We ran PBEsol on a (10-10)-oriented hexagonal NaGeSb surface (#186) (3.5 Å thick film) and found that its mean NN distance is 2.728 Å, its film thickness (nucleus to nucleus) is 3.710 Å and its closest atom–atom distance is 2.601 Å.
We ran r2SCAN on a (110)-oriented tetragonal Pd₄NiAl₅ surface (#123) (6.3 Å thick film) and found that its mean NN distance is 2.549 Å, its film thickness (nucleus to nucleus) is 4.390 Å and its closest atom–atom distance is 2.379 Å.
We ran r2SCAN on a (100)-oriented tetragonal BaIrPtGa₂ surface (#129) (8.7 Å thick film) and found that its mean NN distance is 2.635 Å, its film thickness (nucleus to nucleus) is 7.015 Å and its closest atom–atom distance is 2.423 Å.
We ran PBEsol on the (100) surface of Li2EuGeS4 (I-42m) (16.2 Å film) and found that its mean NN distance is 2.360 Å, its film thickness (nucleus to nucleus) is 15.75 Å and its closest atom–atom distance is 2.197 Å.
We ran r2SCAN on a (100)-oriented tetragonal SrNiGe₃ surface (#107) (8.7 Å thick film) and found that its mean NN distance is 2.535 Å, its film thickness (nucleus to nucleus) is 6.706 Å and its closest atom–atom distance is 2.283 Å.
When the (110) surface of Nb2CrRuN2 (P4mm) (6.4 Å film) is calculated with r2SCAN, the mean NN distance is 2.065 Å, the film thickness (nucleus to nucleus) is 4.586 Å and the closest atom–atom distance is 1.956 Å.
We ran HSE06 on the (100) surface of InAl4As3Sb2 (C2) (18.8 Å film) and found that its mean NN distance is 2.531 Å, its film thickness (nucleus to nucleus) is 17.87 Å and its closest atom–atom distance is 2.452 Å.
When a (100) film of CaPdAuGa2 (about 8 Å thick (on the ordered crystal's own axes), with Cd for the outermost Au) is calculated with PBEsol, the mean NN distance is 2.648 Å, the thickness t measured between outermost atomic centres is 6.953 Å and the distance from a substituent to the closest unsubstituted atom of the slab is 2.716 Å.
We ran r2SCAN on a (10-10)-oriented trigonal Y₃PTe₂ surface (#164) (10.7 Å thick film) and found that its mean NN distance is 2.873 Å, its film thickness (nucleus to nucleus) is 9.989 Å and its closest atom–atom distance is 2.710 Å.
When a (010)-oriented orthorhombic Pt₃Ni₄ surface (#71) (8.9 Å thick film) is calculated with r2SCAN, the mean NN distance is 2.514 Å, the film thickness (nucleus to nucleus) is 7.115 Å and the closest atom–atom distance is 2.449 Å.
When a (311)-oriented cubic VMo surface (#227) (11.0 Å thick film) is calculated with r2SCAN, the mean NN distance is 2.541 Å, the film thickness (nucleus to nucleus) is 10.19 Å and the closest atom–atom distance is 2.448 Å.
We ran r2SCAN on a (100)-oriented tetragonal BaPtPdIn₂ surface (#129) (7.1 Å thick film) and found that its mean NN distance is 2.798 Å, its film thickness (nucleus to nucleus) is 5.243 Å and its closest atom–atom distance is 2.606 Å.
When a (100) thin film of ZrVSb (thickness ≈ 8 Å, indices referred to the ordered cell, P substituted for the outermost Sb) is calculated with PBEsol (remark: doubtful), the mean NN distance is 2.613 Å, the thickness t measured between outermost atomic centres is 5.530 Å and the distance from a substituent to the closest unsubstituted atom of the slab is 2.474 Å.
When a (001)-oriented orthorhombic Pd₄Au surface (#71) (20.8 Å thick film) is calculated with r2SCAN, the mean NN distance is 2.736 Å, the film thickness (nucleus to nucleus) is 19.47 Å and the closest atom–atom distance is 2.703 Å.
We ran r2SCAN on a (010)-oriented orthorhombic CuPtSb surface (#64) (12.0 Å thick film) and found that its mean NN distance is 2.625 Å, its film thickness (nucleus to nucleus) is 10.21 Å and its closest atom–atom distance is 2.576 Å.
We ran r2SCAN on a (010)-oriented monoclinic Ti₅MoC₆ surface (#12) (9.1 Å thick film) and found that its mean NN distance is 2.057 Å, its film thickness (nucleus to nucleus) is 7.568 Å and its closest atom–atom distance is 2.021 Å.
We ran r2SCAN on a (110)-oriented tetragonal Ti₃NbFe₂ surface (#123) (10.4 Å thick film) and found that its mean NN distance is 2.511 Å, its film thickness (nucleus to nucleus) is 8.490 Å and its closest atom–atom distance is 2.333 Å.
We ran r²SCAN+D3(BJ) on a nanosheet of monoclinic ScIBr (#11) (2-layer) and found that its mean NN distance is 2.796 Å, its thickness t measured between outermost atomic centres is 10.77 Å and its average interlayer spacing is 7.004 Å.
When a (010)-oriented monoclinic Sc₂VC₂ surface (#15) (9.7 Å thick film) is calculated with r2SCAN, the mean NN distance is 2.078 Å, the film thickness (nucleus to nucleus) is 9.327 Å and the closest atom–atom distance is 1.940 Å.
We ran r2SCAN on a (010)-oriented monoclinic Sc₆Sb₃AsSe₂ surface (#12) (5.9 Å thick film) and found that its mean NN distance is 2.736 Å, its film thickness (nucleus to nucleus) is 4.552 Å and its closest atom–atom distance is 2.616 Å.
We ran r2SCAN on the (110) surface of MgTiAuAg (F-43m) (11.4 Å film) and found that its mean NN distance is 2.740 Å, its film thickness (nucleus to nucleus) is 9.354 Å and its closest atom–atom distance is 2.673 Å.
When a (110)-oriented tetragonal VCo₃Ga₂ surface (#123) (5.7 Å thick film) is calculated with r2SCAN (remark: doubtful), the mean NN distance is 2.430 Å, the film thickness (nucleus to nucleus) is 4.291 Å and the closest atom–atom distance is 2.367 Å.
We ran PBEsol on a (0001) thin film of Ge₃N₄ (~8 Å thick, outermost N replaced by Sb) and found that its mean NN distance is 1.921 Å, its thickness t measured between outermost atomic centres is 8.923 Å and its distance from a substituent to the closest unsubstituted atom of the slab is 3.005 Å.
When a (101)-oriented tetragonal SrCa₃Zn₂ surface (#123) (14.3 Å thick film) is calculated with r2SCAN, the mean NN distance is 3.212 Å, the film thickness (nucleus to nucleus) is 12.60 Å and the closest atom–atom distance is 2.974 Å.